Calculated properties

* ordered Sn0.4Si0.1Ge0.5 (R3m, No. 160): GFN1-xTB (tight binding) modulus of rigidity (Hill average) 19.21 GPa, Young's modulus (Voigt–Reuss–Hill average) 51.99 GPa, elastic stiffness c11 81.75 GPa, elastic stiffness c12 47.02 GPa, elastic stiffness c13 42.39 GPa, elastic stiffness c33 105.5 GPa
* YbBaPBr (R3m, No. 160): DFT-PBE (remark: 4f levels left out) modulus of rigidity (Hill average) 17.37 GPa, Young's modulus (Voigt–Reuss–Hill average) 43.95 GPa, elastic stiffness c11 59.16 GPa, elastic stiffness c12 19.68 GPa, elastic stiffness c13 19.04 GPa
* TiNi3Al2 (P-3m1): MEAM (force field) modulus of rigidity (Hill average) 51.94 GPa, Young's modulus (Voigt–Reuss–Hill average) 141.0 GPa, elastic stiffness c11 274.5 GPa, elastic stiffness c12 125.4 GPa, elastic stiffness c13 90.35 GPa, elastic stiffness c33 315.6 GPa
* Ag2Au3Pt5 (P1, No. 1): EAM (force field) modulus of rigidity (Hill average) 43.16 GPa, Young's modulus (Voigt–Reuss–Hill average) 121.0 GPa, frequency of the highest optical mode at Γ in the computed cell 195.1 cm^-1, E_mix (ref. Au4Ag and Pt4Ag, both C2/m) 141.5 meV/atom